1. CdPb$_{2}$S$_{2}$Se (space group I4/mmm), Al$_\text{Pb}$, 1-in-10 replacement: HSEsol DOS within ~0.4 eV of E$_{F}$ 0.163 states/eV per atom
2. MnP-type PtSi: r2SCAN+SOC DOS within ~0.4 eV of E$_{F}$ 0.243 states/eV per atom
3. V$_{2}$Mo$_{2}$S$_{7}$Se (space group P1): rVV10 DOS within ~0.4 eV of E$_{F}$ 0.590 states/eV per atom
4. zirconium cobalt platinum silicide (Zr$_{2}$CoPt$_{3}$Si$_{4}$) (space group P$\bar{4}$m2): r2SCAN meta-GGA DOS within ~0.4 eV of E$_{F}$ 0.252 states/eV per atom, spin polarization near E$_{F}$ 23.94 %